First-principles data

Compound & Space group & Case & Functional & Remark & Bulk modulus [GPa] \\
\hline
Sc$_2$TiNbGe$_2$ & No. 115 & - & PET-OMAD-S (machine-learned potential) & - & 97 \\
Ru3GaC & Pm-3m & on the lattice of Co3GaC & DFT (r2SCAN) & - & 702 \\
VCu$_3$ & No. 194 & - & DFT-PBEsol & not the ground state & 164 \\
Ta$_3$Cu$_2$ & No. 139 & - & EAM (force field) & - & 127 \\
CoRhPtNi & Pmmm & - & SevenNet-0 (machine-learned potential) & - & 243 \\
AgScSe$_2$ & No. 156 & - & PET-MAD-S 1.6 (machine-learned potential) & - & 62 \\
KCd2Hg2As3 & R-3m & - & MACE-MPA-0 (machine-learned potential) & - & 24 \\
MoPt$_3$ & No. 166 & - & EAM (force field) & - & 233 \\